{"formula": "CH3O/Ru(10-15) with 1.8 acac nm⁻² preadsorbed", "case": "1.69 nm² cell, acac: acetylacetonate", "xc": "rev-vdW-DF2", "shortest bond from adsorbate O to surface Ru [Å]": 2.06, "C-H bond length within the adsorbate [Å]": 1.10, "C-O bond length within the adsorbate [Å]": 1.44}